DFT results

GGA-PBEsol predicts that substitutional La on the Ba site in Ba2 Hf1 S4 (I4/mmm) (10% La) (remark: doubtful) has a total spin moment per cell of 0.001 μ_B and a maximum atom-resolved spin moment of 0.000 μ_B.
GGA-PBEsol gives a neutral vacancy on the Al sublattice in ordered AlP$_{0.5}$As$_{0.5}$ (P$\bar{4}$m2) (32-atom cell) (remark: doubtful: the moment doesn't fit the electron count, so bands are partly filled on this k-mesh) a total spin moment per cell of 1.667 μ_B and a maximum atom-resolved spin moment of 0.162 μ_B.
r2SCAN meta-GGA gives substitutional P on the C site in zinc-blende GeC (25% P) (remark: doubtful) a total spin moment per cell of 0.456 μ_B and a maximum atom-resolved spin moment of 0.040 μ_B.
revPBE gives Nb substituting for Hf in HfSiO4 (I41/amd) (1 in 6) a total spin moment per cell of 1 μ_B and a maximum atom-resolved spin moment of 0.755 μ_B.
r2SCAN meta-GGA predicts that F substituting for O (site 3 of 3) in TiO2 (C2221) (1 in 24) (remark: doubtful: the moment doesn't fit the electron count, so bands are partly filled on this k-mesh) has a total spin moment per cell of 0.515 μ_B and a maximum atom-resolved spin moment of 0.108 μ_B.
DFT-LDA gives a neutral vacancy on the Fe sublattice in marcasite FeS$_2$ (Pnnm) (48-atom cell) a total spin moment per cell of 1.965 μ_B and a maximum atom-resolved spin moment of 0.404 μ_B.
r2SCAN meta-GGA gives Br substituting for S (site 4 of 4) in WMo3S8 (P-6m2) (1 in 24) (remark: doubtful: the moment doesn't fit the electron count, so bands are partly filled on this k-mesh) a total spin moment per cell of 0.623 μ_B and a maximum atom-resolved spin moment of 0.093 μ_B.
GGA-PBEsol gives a neutral vacancy on the Al sublattice in Al1 In1 N4 Sc2 (P$\bar{4}$m2) (32-atom cell) (remark: doubtful: the moment doesn't fit the electron count, so bands are partly filled on this k-mesh) a total spin moment per cell of 0.873 μ_B and a maximum atom-resolved spin moment of 0.130 μ_B.